| crystal | space group | theory | real part of the relative permittivity at 633 nm | ε″(633 nm) |
|---|---|---|---|---|
| Hf-Pd-Zn-Al compound HfPdZnAl | F-43m | r²SCAN | -3.2 | 15 |
| Ba3Pt2 | P-3m1 | r²SCAN | 3.4 | 4.7 |
| La2Ni4RhGe3 (lanthanum nickel rhodium germanide) | P-4m2 | r²SCAN | -4.8 | 16 |
| Ca2Zn3Ge (calcium zinc germanide) | Fmmm | r²SCAN | -4.4 | 20 |
| Sr-In-Sn compound Sr2In7Sn | P-4m2 | r²SCAN | 0.33 | 25 |
| Rh-Pd-Ga compound RhPdGa2 | C2/m | r²SCAN | -0.33 | 18 |
| Ca-Pd-Pt-Al compound CaPdPtAl5 | Imm2 | r²SCAN | -3.7 | 18 |
| TiNiRhSn | I-4m2 | r²SCAN | 11 | 22 |
| Ba2Au3Sn4Sb (barium gold tin antimonide) | P-4m2 | r²SCAN | -3.7 | 20 |
| Sr-Yb-Cd-Bi compound SrYbCd2Bi4 | I4mm | r2SCAN+rVV10 | 10 | 17 |
| CaRh3C (calcium rhodium carbide) | Pm-3m | r²SCAN | 4.5 | 28 |
| HfTiN (hafnium titanium nitride) | Cmmm | r²SCAN | 4.3 | 16 |
| LaPtSi (lanthanum platinum silicide) | I41md | r²SCAN | -3.5 | 12 |
| Ag-Zn-Al compound Ag2Zn3Al4 | P3m1 | r²SCAN | -49 | 20 |
| ordered Hf0.75Ti0.25 | Imm2 | r²SCAN | 2.2 | 29 |
| La-Sc-Ir compound LaScIr | P4/nmm | r²SCAN | 0.71 | 15 |
| Nb-V-Ga compound NbV2Ga2 | P4/mbm | r²SCAN | 3.3 | 24 |
| Mn-Ni-Pd-Al compound MnNiPdAl | I-4m2 | r²SCAN | -2.0 | 12 |
| Sc-Nb-Ru compound ScNbRu2 | Fm-3m | r²SCAN | 11 | 30 |
| Mg-Ni-Ga compound Mg3Ni2Ga9 | Immm | r²SCAN | -7.3 | 34 |
| BaAg2TeSe4 | I222 | r2SCAN+rVV10 | 4.9 | 11 |
| Sc2CuAu | P4/mmm | r²SCAN | -3.2 | 7.0 |
| ZrSi2-type LuGe2 | - | r²SCAN | -6.2 | 15 |
| Zr9Mo4O3 | P63/mmc | r²SCAN | 0.48 | 27 |
| ZrPt | Cmcm | r²SCAN | -1.5 | 17 |
| Sc-Ni-Al-Sn compound Sc3NiAl3Sn2 | P-62m | r²SCAN | 3.0 | 18 |
| TaV2N (tantalum vanadium nitride) | C2/m | r²SCAN | 3.7 | 27 |
| ScFeRuP2 | I-4m2 | r²SCAN | 3.1 | 14 |
| Zr4InSbN2 | P-6m2 | r²SCAN | -0.88 | 22 |
| La-Y-Zn-Al compound LaYZnAl | F-43m | r²SCAN | 0.93 | 23 |
| LaYC3 (lanthanum yttrium carbide) | I213 | r²SCAN | -6.5 | 6.4 |
| CaNiAs (calcium nickel arsenide) | I41md | r²SCAN | -7.1 | 13 |